DFT results

| formula | symmetry | method | remark | formation energy referenced to the Cm phases of Ga3Al2P2As3 and In3Al2P2As3 [meV/atom] |
|---|---|---|---|---|
| ordered In0.2Ga0.4Al0.4P0.4As0.6 | Pm, #6 | PBE0 | doubtful: it includes the strain energy of another functional's geometry | 2.909 |